Computed values

rhombohedral FOY [R-3m, No. 166], zirconium-for-yttrium substitution (Zr_Y) | hybrid DFT (HSE06) | d_min(Zr–O), q = +1 2.06 Å | magnitude of the Zr displacement from its lattice site for defect charge +1 0.12 Å | d_min(Zr–O), q = 0 2.13 Å | magnitude of the Zr displacement from its lattice site for defect charge 0 0.16 Å | d_min(Zr–O), q = -1 2.08 Å | magnitude of the Zr displacement from its lattice site for defect charge -1 0.32 Å